First-principles data

crystal & space group & case & theory & remark & volume [Å³ per atom] \\
\hline
PbSi5 & Fmm2 & -1% uniaxial strain along [100] & PBEsol & - & 24.0 \\
Bi₄O₁₂Sn₃ & I4/mmm & - & rev-vdW-DF2 & - & 13.9 \\
Y3C2 & R-3m & +1.6% biaxial strain in the (11-20) plane & r2SCAN & - & 22.1 \\
AlAu₄Zn₂ & I4/mmm & +0.8% biaxial strain parallel to (001) & AM05 & doubtful: it relaxed to a cell whose proportions differ from the given one's by over 8% & 16.6 \\
TiVGe & P-62m & - & PBEsol & - & 14.7 \\
CuPtZr₄ & I422 & -2% biaxial strain parallel to (100) & MACE-MPA-0 (machine-learned potential) & - & 19.8 \\
Ca2Al3GaSe8 & Pm & - & r2SCAN & - & 25.5 \\
L12 NbRu₃ & Pm3̄m & uniaxially strained by -2.4% along [110] & PET-OMat-S (machine-learned potential) & - & 14.7 \\
Mg₂S₄SeZn₃ & I4̄m2 & - & AM05 & - & 21.7 \\
CaFeIrP₂ & I4̄m2 & - & LDA & - & 14.4 \\
AlBa₆SbSn & P6̄ & - & PBEsol & - & 41.0 \\
AsLaPRu₂ & I4mm & - & r2SCAN & - & 18.4 \\